Simulation summary

| Formula | System | Theory | Remark | Lower limit of log_10[R_uptake(Ru(0001))/R_uptake(SiO2)] at 150 °C | Lower limit of log_10[R_uptake(Ru(0001))/R_uptake(SiO2)] at 250 °C | Upper bound for the uptake rate on Ru(0001) relative to that on SiO2, as log10, at 150 °C | Upper bound for the uptake rate on Ru(0001) relative to that on SiO2, as log10, at 250 °C |
|---|---|---|---|---|---|---|---|
| bare Ru(0001) versus amorphous SiO2 with 4.1 OH per nm² | initial uptake of tricarbonyl(1,3-cyclohexadiene)ruthenium after the inhibitor (dimethylamino)trimethylsilane (100 Pa; a layer with a one-molecule gap in each cell wherever it stays), precursor at 10 Pa | transition-state theory on rev-vdW-DF2//r2SCAN+rVV10 (no better than guessing on published processes) | this method missed its lab check on sticking probabilities; first steps on ideal surfaces, not a film's selectivity; one patch of a glass that a learned potential made; the limits are for a further step that takes 1 s or no time; the slab has a lower form; this approach missed its lab check on selectivity; uptake on Ru(0001) may be too high; uptake on SiO2 is rough | 18.8 | 16.0 | 23.4 | 22.6 |